Simulation summary

crystal & symmetry & case & method & remark & result \\
\hline
a-SiC:H (42 at.% H, Si$_{40}$C$_{44}$H$_{60}$) & - & reaction Si-C + HBr → Si-Br + H-C of one molecule with one Si-C bond, one Si–C bond (1.9 Å, chosen for a low saddle-point energy), Si under attack 4-fold coordinated by C, leaving C 4-fold by Si at 84°, 104° and 136° to the bond & r2SCAN on r2SCAN+rVV10 geometries & barely checked against measurements; the glass is a bond-switching model; probably about 0.2 eV too low, to judge by coupled cluster on molecules; the highest of 2 saddles & ΔE‡ (relative to the separated gas molecule and glass) 0.85 eV \\
amorphous gallium zinc oxide with an atomic Ga:Zn ratio of 1:2 & - & Ga atom (bonded to 4 O; 2.66 Å from the defect) at interstitial H (charge -1; as a hydroxyl; nearest metals Ga at 2.5 Å, Zn at 2.6 Å, Ga at 2.7 Å, Zn at 2.7 Å and Zn at 2.7 Å) & DFT-r2SCAN & not checked against measurements; a learned potential made the glass; metals trap two of the electrons, and in HSE06 such forms are almost never as stable as charge +1; without the cell's charged background, about 0.2 eV higher per unit of positive charge; with the core hole its sign may differ & Ga 1s XPS binding energy shift (initial-state approximation) referenced to the mean of all Ga sites in the defect-free film 0.33 eV; defect-induced initial-state shift in the Ga 1s binding energy of the same atom -0.12 eV \\
protonolysis reaction ReF$_{6}$(g) + HCl(g) → ReClF$_{5}$(g) + HF(g) & - & - & ωB97X-D3(BJ) & - & Re–F bond distance (reacting bond, first reactant) 1.82 Å; Mayer bond order (MBO) of the reactive Re–F bond in the first reactant 1.07; q(Re) (Hirshfeld, reactant 1) 0.92 e; bond distance d(H–Cl) (reactant 2, reacting bond) 1.28 Å; Mayer bond order in reactant 2 of the H–Cl bond involved in the reaction 0.99 \\
hydroxylated α-Al$_{2}$O$_{3}$(0001) slab carrying 15.3 bridging OH groups per square nanometer of surface & - & N atom (in C4H13N2Si; bonded to 2 C and Si; accepting an H bond from O; one of 2 alike) of the adsorbed product of the step O-H* + SiH(NMe2)3 → O-SiH(NMe2)2* + HNMe2, θ = 0.73 nm⁻² & r2SCAN ΔSCF on r2SCAN+rVV10 geometries & not checked against measurements; the product may have lower forms & shift in nitrogen 1s binding energy from that of nitrogen bonded to 2 C and Si in tris(dimethylamino)silane vapour -0.78 eV; initial-state N 1s binding-energy shift vs. N bound to 2 C and Si in gas-phase tris(dimethylamino)silane (TDMAS) 0.04 eV \\
clean InAs(001)-β2(2×4) & - & reaction SiH4(g) → SiH3* + H* (dissociative adsorption) at the two atoms of one dimer (bare As and bare As), top-dimer site, 2.96 nm² simulation cell & RPBE//r2SCAN+rVV10 & r2SCAN+rVV10 missed its lab check on barriers & energy barrier measured from the adsorbed state 1.57 eV; E$_{TS}$ − E(separated reactants) 1.70 eV; barrier for the reverse reaction 1.24 eV; E$_{a}$,overall (largest energy increase from any state to a later one) 1.70 eV \\
initially bare TiN(100), after adding 8.4 Cl per nm² & - & one impact of a neutral 50 eV Ar atom, 0° incidence, targeted 0.1 Å from the highest atom, which is Cl, passing 0.10 Å from Cl 2.2 Å over the top and 0.10 Å from Ti level with the top, 0 K slab, z positive into the surface from the host's highest atom & r2SCAN molecular dynamics & one trajectory, not a mean & projectile kinetic energy at 45.4 fs 1.43 eV; projectile kinetic energy at 70 fs 1.37 eV; projectile kinetic energy at 94.6 fs 1.44 eV; projectile kinetic energy at 119.5 fs 1.52 eV; projectile kinetic energy at 164 fs 1.56 eV; projectile kinetic energy at 186.5 fs 1.56 eV \\
Ge(100)-(2×1), with one H on each dimer atom & - & reaction Ge-H* + ZrCp(NMe2)3 → Ge-Zr(C5H5)(NMe2)2* + HNMe2 (ligand exchange on a hydrogen-ended surface), 1.28 nm² cell & r2SCAN+rVV10 & - & ZPE correction to the activation barrier, relative to the adsorbed state -0.04 eV; ZPE correction to the apparent activation barrier, measured from the separated reactants -0.02 eV; zero-point vibrational energy (ZPVE) correction to the adsorption energy of the reactant before it reacts 0.02 eV; ΔZPE of reaction (separated reactants → separated products) 0.12 eV \\
an α-In2Se3-type monolayer of In2S2Se (S-In-S-In-Se from the bottom) & - & the polar form is the one with its fourfold metal below, in a form that is polar, but stacked as AbBaC, on its own relaxed lattice & DFT-r2SCAN & not checked against measurements & E − E$_{polar}$ 4.83 meV per 5-atom cell \\
zinc-blende CdS & F-43m & Sr on Cd's site & r2SCAN with HSE06 band edges & - & only stable charge state q 0.00 e \\
amorphous indium gallium oxide with an atomic In:Ga ratio of 1:5 & - & O atom (bonded to 3 Ga; 3.89 Å from the defect) at an O vacancy (charge +2; the missing O was bonded to 3 Ga; nearest metals Ga at 1.9 Å, Ga at 2.2 Å, Ga at 2.8 Å, Ga at 3.0 Å and Ga at 3.3 Å) & LAK on r2SCAN geometries & such values missed their lab check; a learned potential made the glass; includes a lasting rearrangement of the glass; the sign means little, as η is near 1 & ¹⁷O quadrupolar coupling constant C_Q 4.85 MHz \\
Si-O scission of Si(CF$_{3}$)(OH)$_{2}$-OSiH$_{3}$ by HF$_{2}$⁻ in water, modelling a low-k film or a silane-derived monolayer & - & plus 3 explicit H2O, etchant conc. 1 M, proceeding associatively & r2SCAN-D4/SMD//B3LYP-D4 & this method missed its lab check & overall free-energy barrier ΔG‡ (25 °C, largest climb from the reactants or any earlier minimum) 30.6 kJ mol⁻¹; log10 k (Eyring, per bond, k in s⁻¹, 25 °C, 1 M etchant) 7.4 \\
ZnO & P63mc & wurtzite structure, in biaxial tension in (11-20), equal strains in the plane, free along its normal & DFT-PBEsol & - & mean in-plane true stress σ$_{∥}$ (biaxial ε = 12%) 22.8 GPa; mean in-plane true stress σ$_{∥}$ (biaxial ε = 13.3%) 23.7 GPa; mean in-plane true stress σ$_{∥}$ (biaxial ε = 14%) 23.7 GPa; mean in-plane true stress σ$_{∥}$ (biaxial ε = 14.2%) 23.4 GPa; mean in-plane true stress σ$_{∥}$ (biaxial ε = 14.5%) 21.8 GPa; mean in-plane true stress σ$_{∥}$ (biaxial ε = 15%) 18.5 GPa \\
bimolecular gas-phase abstraction step CH₃ + RuCl₄ → CH₃Cl + RuCl₃ & - & - & ωB97M-V//ωB97X-D3(BJ) & this method missed its lab check on activation energies; a ground state's spin is unsure & transition-state enthalpy relative to the free reactants at 298 K for the quartet pathway -40.8 kJ mol⁻¹ \\
a regular Ge-Ge bond near the interface of GeO2 on Ge(001) & - & 0.8 Å into the Ge from interface 2, at a site bonded to 3 Ge + 1 O, Fermi level at the VBM of Ge & DFT-r2SCAN & one site in one model; not checked against measurements & formation energy of the 0 charge state from the as-built neutral site 0.00 eV \\
initially clean Ir(100) after adsorption of 27.2 F atoms per nm² & - & reaction HF(g) → F(surface) + 1/2 H2(g), cell area 1.18 nm² & RPBE//r2SCAN+rVV10 & r2SCAN+rVV10 missed its lab check; a rebuilt layer, which a real surface needn't reach & mean energy change of the reaction on going from zero to this coverage 0.95 eV \\
hydroxylated α-cristobalite SiO$_{2}$(101) (single silanols, 4.9 OH/nm²) & - & band of the scissor of NH2 bonded to Hf (one mode per cell) at the reacting site after the step O-HfBr3* + NH3 → O-HfBr2(NH2)* + HBr (earlier: HfBr4 binds at O-H and loses Br as HBr), simulation cell of 1.6 nm² & r2SCAN+rVV10 & such values missed their lab check in r2SCAN+rVV10; the product may have lower forms & harmonic vibrational frequency 1534 cm^-1; harmonic wavenumber after deuteration (H → D) 1140 cm^-1 \\
Mo((CH3)3CN)2(N(CH3)2)2 adsorbed on Si-terminated Mo3Si(110) & - & - & detailed balance with unit sticking on r2SCAN+rVV10//rev-vdW-DF2 & the same calculation in rev-vdW-DF2 missed its lab check on binding energies & log10 of the desorption rate constant in s⁻¹ at 200 °C -13.0; log10 of the desorption rate constant in s⁻¹ at 300 °C -6.6; log10 of the desorption rate constant in s⁻¹ at 400 °C -2.1 \\
Te on Se's site beside a vacancy of Se across the layer in free-standing monolayer 2H-WSe2 & - & - & r2SCAN+rVV10 + SOC & such values missed their lab check & charge-state transition level (0/-1) referenced to the VBM 1.28 eV; charge-state transition level (0/-1) under the CBM 0.13 eV; (0/-1) charge transition level relative to the vacuum level -3.81 eV \\
C_O + H near the interface of amorphous HfO$_{2}$ on amorphous InGaZn$_{4}$O$_{7}$ & - & 3.7 Å into the a-InGaZn$_{4}$O$_{7}$ from interface 1 & HISS & one site in one model; one charge is only metastable; the passivant doesn't stay bonded at the defect; includes a wider rearrangement of the stack; an unsure charge correction; the same calculation in HSE06 missed its lab check & trap energy E$_{T}$ − E$_{V}$ for the +5/+4 transition, with respect to the a-InGaZn$_{4}$O$_{7}$ valence band 5.82 eV \\
Si DB backed by three Si atoms near the Si(001)/SiO$_{2}$ interface, interface model 3 & - & 0.8 Å into the Si from interface 2, total charge 0, reaction: Si• + HCl → Si-Cl + H & r2SCAN + transition-state theory with a kT/h prefactor & one path at one site in one model; the released atom ends up bonded, not free; may include a change elsewhere in the stack; not checked against measurements & log10 k$_{r}$ (s⁻¹, ZPE-corrected, T = 125 °C) -0.3; log10 k$_{r}$ (s⁻¹, ZPE-corrected, T = 400 °C) 5.3 \\
an O vacancy with added 2 F near the interface of amorphous HfO2 on amorphous SiO2 (model 2) & - & 1.0 Å into the amorphous HfO2 from interface 1 & DFT-r2SCAN & one site in one model; not checked against measurements & binding energy against dissociation into 2 free F atoms (positive = bound), with charge 0 conserved 12.89 eV; binding energy against dissociation into 2 free F atoms (positive = bound), at E$_{F}$ = E$_{C}$ of amorphous HfO$_{2}$ 12.89 eV \\
perovskite-phase BaZrO$_{3}$ with 1 zinc and 2 tantalum co-substituted for zirconium in every 8 formula units & - & lowest-energy config. found, stress = 0, SG P4/m, pseudocubic a ≤ b ≤ c & DFT (LDA) & the same calculation in r2SCAN+rVV10 missed its lab check & soft-mode frequency (E ∥ a) 116 cm^-1; soft-mode frequency along the b axis 74 cm^-1; soft-mode frequency along the c axis 74 cm^-1; soft-mode fraction of the ionic dielectric tensor component ε$_{ion}$,aa 0.22; b-axis soft-mode contribution normalized to the b-axis ionic dielectric constant 0.20; ratio of the soft-mode dielectric strength to the ionic permittivity along c 0.20 \\
oxygen adatom on vanadium (110) & - & - & DFT-PBEsol & - & adatom–V bond length (shortest) at the lowest-barrier diffusion transition state 1.81 Å; height h at the TS of the most favorable hop, above the top atom of the clean surface 1.21 Å; Bader charge at the transition state of the lowest-barrier hop -1.10 e; absolute Hirshfeld spin moment of the adatom at the saddle point of the easiest hop 0.00 μB \\
rutile SnO$_{2}$ & - & vacancy-Nb pair (V$_\text{Sn}$–Nb$_\text{Sn}$), global-minimum configuration found for each charge state & DFT-HSE06 & the supercell may bias an open shell's anisotropy; not checked against measurements & linear strain dependence of the formation energy under in-plane biaxial tension on (001), defect charge -2, Fermi level pinned at the valence band edge -185 meV/%; lowest slope of formation energy vs. tensile strain among defect orientations, uniaxial stress along [100], charge -2, Fermi level at the valence band maximum -47 meV/%; formation energy change per unit tensile strain under [100] uniaxial stress, highest value over orientations, q = -2, E$_{F}$ at the valence band maximum -31 meV/% \\